Q: What does r2SCAN give for the (110) Cu2O3 surface (Fdd2) (3.7 Å film)?
A: The ionization potential (IP) is 6.61 eV.

Q: What does PBEsol give for the (100) CdZn2SeTe2 surface (I-4m2) (6.4 Å film)?
A: The ionization potential (IP) is 5.17 eV.

Task: estimate the sX-LDA result for the (100) RbSrCl2Br surface (P4/mbm) (3.8 Å film).
Answer: ionization potential (IP) 7.06 eV

Task: estimate the LDA result for the (010) Cd3Se2Te surface (Imm2) (13.2 Å film).
Answer: ionization potential (IP) 5.48 eV

Task: estimate the r²SCAN+rVV10 result for the (11-20) surface of SrVZnF6 (P312) (5.4 Å film).
Answer: ionization potential (IP) 3.83 eV

Task: estimate the LDA result for the (100) GaAlN2 surface (Pca2_1) (5.4 Å film).
Answer: ionization potential (IP) 5.92 eV

Task: estimate the r2SCAN result for the (11-20) MgCdSTe surface (R3m) (4.3 Å film).
Answer: ionization potential (IP) 6.17 eV

Q: What does mTASK give for the (001) surface of ZnSi2O5 (Cmcm) (9.7 Å film)?
A: The ionization potential (IP) is 7.49 eV.

Task: estimate the WC result for the (001) surface of SiN2 (Pa-3) (11.1 Å film).
Answer: ionization potential (IP) 5.86 eV

Task: estimate the vdW-DF2 result for the (010) surface of Gd2Si2O7 (P21/c) (16.5 Å film).
Answer: ionization potential (IP) 6.55 eV

Task: estimate the r2SCAN result for the (110) Fr2NaFeCl6 surface (Fm-3m) (7.3 Å film).
Answer: ionization potential (IP) 6.70 eV

Q: What does HISS give for the (11-20) LiBaP surface (P-6m2) (17.5 Å film)?
A: The ionization potential (IP) is 3.11 eV.